DFT results

[HSE06 hybrid DFT] tetragonal Au1 Cu4 Y5(101) surface (No. 123), 10.2 Å thick: computed band gap = 0.00 eV
[DFT (PBEsol)] HfNb2IrO8 (Cmmm): Θ_D (elastic) = 502.1 K
[PET-OMat-S (machine-learned potential)] monoclinic Ge1 Li4 Pb2 S4 Se4 Sn1 (No. 3): maximum zone-centre vibrational frequency of the computational cell = 370.9 cm-1
[DFT (PBEsol)] TaFeAs (P-62m): volume = 13.6 Å^3/atom